At the r²SCAN level, a Te_I center in ClI2Li3 (Imm2) (1 in 10) shows a substitutional energy of 2.41 eV.
According to r²SCAN, a Mo_Ti center in hexagonal zinc metatitanate (1 in 8) has a substitutional energy of 4.88 eV.
At the HSE level, Ta substituting for Ni in NiSi2 (Fm-3m) (1 in 8) shows a substitutional energy of 2.99 eV.
According to HSE, Zn substituting for Cd in Ag2CdSnSe4 (Pm) (1 in 4) (remark: doubtful: it includes the strain energy of another functional's geometry) has a substitutional energy of -0.32 eV.
According to MACE-MPA-0 (machine-learned potential), an O_N center (next to 1 Al, 1 Ge and 2 Mg) in Al2GeMgN4 (Pm) (1 in 16) has a substitutional energy of -2.41 eV.
At the r²SCAN level, As substituting for Co in B2 CoGa (Pm-3m) (1 in 16) (remark: doubtful: the cells may be in different spin or electronic states, so their differences needn't come from the stated change) shows a substitutional energy of 2.14 eV.
According to HSE, S substituting for P (site 2 of 4) in In6GaP7 (P1) (1 in 14) (remark: doubtful: it includes the strain energy of another functional's geometry) has a substitutional energy of 0.65 eV.
According to r2SCAN+rVV10, an In_Se center (4-fold site) in Bi2O10Se3 (C2/c) (1 in 6) has a substitutional energy of 1.46 eV.
At the MACE-MPA-0 (machine-learned potential) level, a Cd_Al center in CTAS (Al3Ca3O14Si2Ta) (1 in 9) shows a substitutional energy of 6.03 eV.
At the r2SCAN+rVV10 level, Zr substituting for Ti (12-fold site) in Ti6Ga2P (P-62m) (1 in 18) (remark: doubtful: it includes the strain energy of another functional's geometry) shows a substitutional energy of 0.55 eV.
At the r2SCAN+rVV10 level, a Zn_Li center (site 2 of 2) in CoLi2S4Sn (Pc) (1 in 8) shows a substitutional energy of 1.53 eV.
At the GGA-PBEsol level, a Pd_Pt center in PtTe5 (Cmmm) (1 in 6) (remark: doubtful) shows a substitutional energy of -0.04 eV.
At the GGA-PBEsol level, a Se_Sb center (site 2 of 5) in As3Ga4In4Sb5 (Pmm2) (1 in 10) (remark: doubtful) shows a substitutional energy of -0.36 eV.
At the r²SCAN level, an In_Zn center (8-fold site) in AuIr2Zn3 (C2/m) (1 in 12) shows a substitutional energy of 0.66 eV.
At the r²SCAN level, Tl substituting for Ga (next to 2 Ga, 6 Zn and 4 Zr) in Zr2Zn3Ga3 (Pmmm) (1 in 12) shows a substitutional energy of 1.25 eV.
At the DFT-LDA level, an I_S center (next to 4 Zn) in MgS3Te3Zn5 (P3m1) (1 in 9) (remark: doubtful: it includes the strain energy of another functional's geometry) shows a substitutional energy of 1.28 eV.